Calculated properties

| Compound | Symmetry | Case | Functional | Mean surface energy [J/m²] | Mean tensile surface stress averaged over directions [N/m] |
|---|---|---|---|---|---|
| orthorhombic Sr<sub>4</sub>Ti<sub>4</sub>O<sub>11</sub> | Amm2 | (111)-oriented surface, top layer Sr<sub>2</sub>O<sub>5</sub>, then 2 Ti and, on the other side, top layer 2 Ti, then Sr<sub>2</sub>O<sub>5</sub> | DFT-r2SCAN | 1.22 | -1.2 |
| monoclinic SrAu<sub>2</sub>Al<sub>3</sub> | C2/m | (001)-oriented surface, top layer Al, then Al and Au and, on the other side, top layer Sr, then Au | DFT-r2SCAN | 1.08 | 0.3 |